First-principles data

Q: What does r²SCAN shifted to the HSE06 gap give for orthorhombic F4 Mg1 Ra1 [Cmc2$_1$]?
A: The E$_{onset}$ (direct absorption, α = 1/μm) is 8.92 eV, the computed absorption onset energy minus bandgap is 0.09 eV, the E$_{onset}$ (direct absorption, α = 10/μm) is 9.72 eV, the direct contribution to the absorption coefficient at 589 nm is 0.00 per μm and the limiting efficiency of a 0.5-micrometre-thick solar cell based on the direct absorption spectrum is 0.0 %.

Task: estimate the r2SCAN result for SrPt5Au7 [Imm2].
Answer: average Bader charge of Sr 1.51 e, average Bader charge of Pt -0.20 e and average Bader charge of Au -0.08 e